| Compound | Space group | System | Theory | Remark | ΔHf [eV per atom] | observed |
|---|---|---|---|---|---|---|
| TiSnS4 | P2/m | 2D form, 1 monolayer | r2SCAN | doubtful: it includes the strain energy of another functional's geometry | -0.93 | - |
| Sr2BrCl2I | P-6m2 | - | LDA | - | -2.22 | - |
| Zn2InAl3O8 | Cm | - | PBEsol+D3(BJ) | doubtful: it includes the strain energy of another functional's geometry | -2.32 | - |
| ordered Sc0.75Al0.25N | C2/m | - | SevenNet-l3i5 (machine-learned potential) | - | -1.70 | - |
| cadmium metasilicate | C2/m | - | LDA | doubtful: it includes the strain energy of another functional's geometry | -2.29 | CdSiO3 (phase not stated): formation enthalpy = -1189 kJ/mol (298 K) |
| Al4BSbAs4 | Imm2 | - | SevenNet-0 (machine-learned potential) | - | -0.26 | - |
| Au2Cu2InSn3 | P3m1 | - | LDA | doubtful: it includes the strain energy of another functional's geometry | -0.16 | - |
| In2TeSe | - | sheet | MACE-MPA-0+D3(BJ) (machine-learned potential) | - | -0.31 | - |